PBEsol ΔSCF on r2SCAN+rVV10 geometries run on amorphous Al2O3 with 7.2 OH groups/nm², surface Al atom (bonded to 4 O; 3.1 Å below the adsorbate-free surface's top heavy atom) beside reacted Mo(NMe2)4 (turned into C8H25MoN4 (with H from the slab, on O)), 0.90 nm⁻² coverage (remark: its lab check passed, but had no case like this; one small patch, and a learned potential made the glass; the surface is metastable, as it has a lower form; its calibration, in a metal, may not carry over; other products may be lower) finished: Al 2p3/2 binding energy (referenced to the vacuum level of the adsorbate-free surface, calibrated to one measured line) = 79.20 eV